DFT results

* Pd2ZrLaSb2 (space group P-3m1, trigonal): r2SCAN meta-GGA plasma frequency ω_p 1.32 eV, root-mean-square Fermi velocity 2.81 ×10⁵ m/s, figure of merit ρ_0λ 94.0 ×10⁻¹⁶ Ω m², minimum unscreened plasma frequency 1.16 eV, maximum plasma frequency 1.40 eV, ρλ product along the best axis 89.6 ×10⁻¹⁶ Ω m²
* Tb2SmLi3Te6 (space group C2/m, monoclinic): HSE06 hybrid DFT (remark: 4f levels left out) calculated band gap 1.44 eV
* KPuO2(AsO4) (space group P-1): r2SCAN meta-GGA electron band mass 12.00 m₀
* Th2AgLi3Te6 (space group C2/m, monoclinic): r²SCAN+rVV10 Li–Te nearest-neighbor distance 3.02 Å, Ag–Te nearest-neighbor distance 3.10 Å, Th–Te nearest-neighbor distance 3.12 Å